Compound; Space group; Theory; Result
RhSbZn; Fm-3m; r2SCAN+rVV10; "modulus of elasticity in shear 39 GPa; modulus of elasticity 103 GPa"
thallium niobate; P1; DFT-r2SCAN; V/N 15 Å^3/atom
Y2ReO6; P42/mnm; DFT-r2SCAN; total magnetic moment per atom 0.1 Bohr magnetons per atom
(120)-oriented Ag3LiO12Ta4 surface; Pm; DFT-r2SCAN; specific surface energy 1.0 J/m²
Lu2Mg7Sn; P4/mmm; DFT-r2SCAN; "theoretical density 4.48 g/cc; decomposition energy (negative if stable) 83 meV atom⁻¹; E_coh 2.51 eV per atom; electronic DOS g(EF) 0.58 per eV per atom"
Ba4Cu3F4NaS4; P-42m; DFT-HSE06; theoretical band gap 3.0 eV
(0001)-oriented B3C13K2 surface; P6/mmm; DFT-r2SCAN; specific surface energy 0.4 J/m²
Mg5Se8Sr3; R-3m; r2SCAN+rVV10; total magnetic moment per atom 0.0 Bohr magnetons per atom
magnesium gallium selenide; P2/m; r2SCAN+rVV10; "theoretical density 4.65 g/cc; decomposition energy (negative if stable) 53 meV atom⁻¹; E_coh 3.53 eV per atom"
Li2Sn2Te3; R-3m; G0W0 from r2SCAN (with r2SCAN's spin-orbit coupling added); "theoretical minimum direct band gap (G0W0+SOC) 0.99 eV; theoretical G0W0+SOC direct–fundamental gap difference 0.00 eV"
Y2Sc2O4(OH)2Se; Amm2; vdW-DF-cx; theoretical density 4.28 g/cc
Fe2HfMn4Nb3Si2; Cm; DFT-r2SCAN; "theoretical density 8.47 g/cc; decomposition energy (negative if stable) 24 meV atom⁻¹; E_coh 5.13 eV per atom; electronic DOS g(EF) 0.70 per eV per atom"